{"compound": "electron-induced heterolytic cleavage GaHI2 → GaHI⁺ + I⁻ in the gas phase", "method": "B2GP-PLYP-D3(BJ)//ωB97X-D3(BJ)", "remark": "not checked against measurements", "thermochemical threshold energy at 0 K [eV]": 7.27}
{"compound": "dissociative ionization of gaseous (CF3)2CO to CF3CO⁺ + CF3 + 2e⁻ by electron impact", "system": "parent molecule: hexafluoroacetone", "method": "CCSD(T)//ωB97X-D3(BJ)", "thermochemical threshold energy at 0 K [eV]": 12.08}
{"compound": "the gas-phase dissociative ionization e⁻ + Ti(SH)3 → Ti(SH)2⁺ + SH + 2 e⁻", "method": "ωB97M-V//ωB97X-D3(BJ)", "remark": "not checked against measurements", "thermochemical threshold energy at 0 K [eV]": 10.83}
{"compound": "gas-phase dissociative ionization e⁻ + AsH(OMe) → AsH⁺ + OCH3 + 2 e⁻", "method": "B2GP-PLYP-D3(BJ)//ωB97X-D3(BJ)", "remark": "not checked against measurements", "thermochemical threshold energy at 0 K [eV]": 12.29}
{"compound": "gas-phase dissociative electron attachment e⁻ + n-C6H14 → CH3CHCH2CH2CH2CH3 + H⁻", "system": "parent molecule: hexane", "method": "ωB97M-V//ωB97X-D3(BJ)", "remark": "not checked against measurements", "thermochemical threshold energy at 0 K [eV]": 3.39}
{"compound": "the gas-phase ion-pair formation e⁻ + InCl2(OSiMe3) → InCl(OSiMe3)⁺ + Cl⁻ + e⁻", "method": "ωB97M-V//ωB97X-D3(BJ)", "remark": "not checked against measurements", "thermochemical threshold energy at 0 K [eV]": 7.63}
{"compound": "electron-induced heterolytic cleavage CHBr3 → CHBr2⁺ + Br⁻ in the gas phase", "method": "r2SCAN-D4//ωB97X-D3(BJ)", "remark": "not checked against measurements", "thermochemical threshold energy at 0 K [eV]": 7.19}
{"compound": "ionizing collision of an electron with a free YF2 molecule producing YF + F⁺ + 2e", "method": "ωB97M-V//ωB97X-D3(BJ)", "remark": "not checked against measurements", "thermochemical threshold energy at 0 K [eV]": 23.63}
{"compound": "gas-phase DEA reaction CHClI + e⁻ → CClI⁻ + H", "method": "r2SCAN-D4//ωB97X-D3(BJ)", "remark": "not checked against measurements", "thermochemical threshold energy at 0 K [eV]": 1.72}
{"compound": "gas-phase DEA reaction YCl2I + e⁻ → YClI⁻ + Cl", "method": "CCSD(T)//ωB97X-D3(BJ)", "remark": "not checked against measurements", "thermochemical threshold energy at 0 K [eV]": 3.57}
{"compound": "gas-phase dissociative ionization e⁻ + Al(C5Me5)Me → AlMe + C5Me5⁺ + 2 e⁻", "method": "ωB97M-V//ωB97X-D3(BJ)", "remark": "not checked against measurements", "thermochemical threshold energy at 0 K [eV]": 8.62}
{"compound": "gas-phase dissociative electron attachment e⁻ + GaMe(NCO) → Ga(NCO) + CH3⁻", "method": "r2SCAN-D4//ωB97X-D3(BJ)", "remark": "not checked against measurements", "thermochemical threshold energy at 0 K [eV]": 1.07}
{"compound": "the gas-phase ion-pair formation e⁻ + GeH2(OH) → GeH(OH)⁺ + H⁻ + e⁻", "method": "r2SCAN-D4//ωB97X-D3(BJ)", "remark": "not checked against measurements", "thermochemical threshold energy at 0 K [eV]": 10.15}
{"compound": "gas-phase dissociative electron attachment e⁻ + InMe2(OH2) → InMe(OH2)⁻ (as loosely held pieces) + CH3", "method": "ωB97M-V//ωB97X-D3(BJ)", "remark": "not checked against measurements", "thermochemical threshold energy at 0 K [eV]": 0.99}
{"compound": "ionizing collision of an electron with a free ReO3H molecule producing ReO3 + H⁺ + 2e", "method": "r2SCAN-D4//ωB97X-D3(BJ)", "remark": "not checked against measurements", "thermochemical threshold energy at 0 K [eV]": 17.06}
{"compound": "ionizing collision of an electron with a free SiH2F molecule producing SiHF + H⁺ + 2e", "method": "CCSD(T)//ωB97X-D3(BJ)", "remark": "not checked against measurements", "thermochemical threshold energy at 0 K [eV]": 16.05}
{"compound": "dissociative ionization of gaseous RhI by electron impact to give Rh + I⁺ + 2 e⁻", "method": "B2GP-PLYP-D3(BJ)//ωB97X-D3(BJ)", "remark": "not checked against measurements; includes a large, rough spin-orbit shift; a ground state's spin is unsure; an atom's spin-orbit lowering may be too small", "thermochemical threshold energy at 0 K [eV]": 12.91}
{"compound": "gas-phase ion-pair formation e⁻ + BMe2(NSi2H6) → BMe2⁺ + NSi2H6⁻ + e⁻", "method": "CCSD(T)//ωB97X-D3(BJ)", "remark": "not checked against measurements", "thermochemical threshold energy at 0 K [eV]": 8.86}
{"compound": "the gas-phase dissociative ionization e⁻ + Lu(OH) → Lu + OH⁺ + 2 e⁻", "method": "CCSD(T)//ωB97X-D3(BJ)", "remark": "not checked against measurements; an atom's spin-orbit lowering may be too small", "thermochemical threshold energy at 0 K [eV]": 18.98}
{"compound": "gas-phase dissociative electron attachment e⁻ + BMe2(OSiH3) → BMe(OSiH3)⁻ (rearranged) + CH3", "method": "ωB97M-V//ωB97X-D3(BJ)", "remark": "not checked against measurements", "thermochemical threshold energy at 0 K [eV]": 2.58}
{"compound": "the gas-phase ion-pair formation e⁻ + Hf(OtBu)4 → Hf(OtBu)3⁺ + OtBu⁻ + e⁻", "method": "r2SCAN-D4//ωB97X-D3(BJ)", "remark": "not checked against measurements", "thermochemical threshold energy at 0 K [eV]": 8.92}
{"compound": "ionizing collision of an electron with a free MoOCl2 molecule producing MoOCl + Cl⁺ + 2e", "method": "CCSD(T)//ωB97X-D3(BJ)", "remark": "not checked against measurements; some of this molecule's thresholds have a large triples correction", "thermochemical threshold energy at 0 K [eV]": 17.25}
{"compound": "the gas-phase ion-pair formation e⁻ + GaH(NEtMe) → Ga(NEtMe)⁺ + H⁻ + e⁻", "method": "CCSD(T)//ωB97X-D3(BJ)", "remark": "not checked against measurements", "thermochemical threshold energy at 0 K [eV]": 8.02}
{"compound": "the gas-phase dissociative electron attachment e⁻ + AsO → As⁻ + O", "method": "ωB97M-V//ωB97X-D3(BJ)", "remark": "not checked against measurements", "thermochemical threshold energy at 0 K [eV]": 4.06}